Simulation summary

Crystal, Symmetry, Case, Theory, Workfunction [eV]
LaRhGe, P63/mmc, "(11-20) slab, 8.5 Å slab", r²SCAN+SOC, 3.83
Co5InAl4, P4/mmm, "(110) slab, 6.0 Å slab", r2SCAN, 4.75